First-principles data

We ran r²SCAN+rVV10 with HSE06 band edges on a Pd substitutional on Mo in 3R-MoS2 (R3m, #160) (at the chemical-potential limit giving the lowest formation energy, Δμ(Pd) = -0.85 eV, Δμ(Mo) = -2.79 eV (elemental references)) (remark: an unsure finite-size correction; not checked against measurements) and found that its defect formation energy at the valence band maximum (q = -3) is 6.87 eV and its defect formation energy at the valence band maximum (q = -4) is 8.83 eV. We ran r²SCAN with HSE06 band edges on interstitial Pt in B20 RuSi (optimal growth conditions for doping, Pt at -0.5 eV on a chemical-potential scale where the pure element is 0) (remark: an unsure finite-size correction; a lower state may be missing; not checked against measurements) and found that its defect formation energy at the valence band maximum (q = +2) is 5.45 eV, its defect formation energy at the valence band maximum (q = +1) is 5.37 eV, its defect formation energy at the valence band maximum (q = 0) is 5.70 eV, its defect formation energy at the valence band maximum (q = -1) is 6.17 eV, its defect formation energy at the valence band maximum (q = -2) is 6.73 eV and its defect formation energy E^f for a mid-gap Fermi level is 5.70 eV. When a Br substitutional on P in Al3GaP4 (P-43m, #215) (ordered phase of the alloy, optimal growth conditions for incorporation, chemical potentials of -1.52 eV (Br) and -1.05 eV (P) relative to their elemental references) is calculated with r²SCAN with HSE06 band edges (remark: not checked against measurements), the defect formation energy at the valence band maximum (q = +2) is -0.56 eV and the defect formation energy at the valence band maximum (q = 0) is 3.06 eV. We ran r²SCAN with HSE06 band edges on a Sn substitutional on Se in Zn4SeS3 (P-43m, #215) (ordered phase of the alloy, optimal growth conditions for incorporation, chemical potentials of 0 eV (Sn) and -1.7 eV (Se) relative to their elemental references) (remark: an unsure finite-size correction; not checked against measurements) and found that its defect formation energy at the valence band maximum (q = +4) is -0.56 eV and its defect formation energy at the valence band maximum (q = +3) is 0.49 eV. We ran HSE on a Bi substitutional on S in zinc-blende CdS (atoms exchanged with reservoirs of the pure elements) (remark: an unsure finite-size correction; not checked against measurements) and found that its defect formation energy at the valence band maximum (q = +5) is 1.26 eV. When an Au substitutional on Al in luzonite AlGa3As4 (P-43m, #215) (ordered phase of the alloy, optimal growth conditions for incorporation, chemical potentials of 0 eV (Au) and -1.17 eV (Al) relative to their elemental references) is calculated with r²SCAN with HSE06 band edges (remark: a lower state may be missing; not checked against measurements), the defect formation energy at the valence band maximum (q = +1) is 1.77 eV. We ran r²SCAN+rVV10 with HSE06 band edges + a polaron self-interaction correction on a Na substitutional on Al in Al2SbAs (P-4m2, #115) (ordered phase of the alloy, optimal growth conditions for incorporation, chemical potentials of -0.88 eV (Na) and -0.48 eV (Al) relative to their elemental references) (remark: not checked against measurements) and found that its defect formation energy at the valence band maximum (q = -1) is 2.89 eV and its defect formation energy E^f for a mid-gap Fermi level is 2.22 eV. When a Sr substitutional on Y in Al3YN4 (Cm, #8) (ordered phase of the alloy, optimal growth conditions for incorporation, chemical potentials of -0.75 eV (Sr) and -2.89 eV (Y) relative to their elemental references) is calculated with r²SCAN with HSE06 band edges (remark: the host itself is unstable; the chemical potentials are unsure; not checked against measurements), the defect formation energy at the valence band maximum (q = +1) is 2.35 eV, the defect formation energy at the valence band maximum (q = -1) is 3.61 eV and the defect formation energy E^f for a mid-gap Fermi level is 1.76 eV. When a Pd substitutional on Al in Al4Sb3As (P-43m, #215) (ordered phase of the alloy, optimal growth conditions for incorporation, chemical potentials of -1.36 eV (Pd) and -0.48 eV (Al) relative to their elemental references) is calculated with r²SCAN+rVV10 with HSE06 band edges (remark: the defect may not keep this charge in a larger cell; not checked against measurements), the defect formation energy at the valence band maximum (q = +2) is 2.80 eV and the defect formation energy at the valence band maximum (q = -3) is 6.55 eV. When interstitial Cr in bixbyite Dy2O3 (optimal growth conditions for doping, Cr at 0 eV on a chemical-potential scale where the pure element is 0) is calculated with r²SCAN with HSE06 band edges (remark: a lower state may be missing; the guest's 4f shell is frozen; not checked against measurements), the defect formation energy at the valence band maximum (q = +2) is -3.74 eV, the defect formation energy at the valence band maximum (q = +1) is 0.26 eV and the defect formation energy at the valence band maximum (q = 0) is 4.96 eV. We ran r²SCAN+rVV10 with HSE06 band edges + a hydrogenic model with r²SCAN's band mass on a Li substitutional on Ge in Ge4Se3S (P-1, #2) (ordered-alloy host, defect on the 2i Wyckoff position with 1 S and 2 Se neighbours (mean distance 2.53 Å), growth extreme that favours the defect, μ_Li − μ_Li(elemental) = -2.18 eV, μ_Ge − μ_Ge(elemental) = 0 eV) (remark: not checked against measurements) and found that its defect formation energy at the valence band maximum (q = 0) is 1.02 eV. We ran r²SCAN with HSE06 band edges on a H substitutional on As in Al3InAs4 (P-43m, #215) (ordered phase of the alloy, optimal growth conditions for incorporation, chemical potentials of -0.71 eV (H) and -0.78 eV (As) relative to their elemental references) (remark: not checked against measurements) and found that its defect formation energy at the valence band maximum (q = +2) is 1.80 eV, its defect formation energy at the valence band maximum (q = +1) is 2.76 eV, its defect formation energy at the valence band maximum (q = 0) is 3.20 eV, its defect formation energy at the valence band maximum (q = -1) is 4.72 eV, its defect formation energy at the valence band maximum (q = -2) is 6.53 eV and its defect formation energy E^f for a mid-gap Fermi level is 3.20 eV.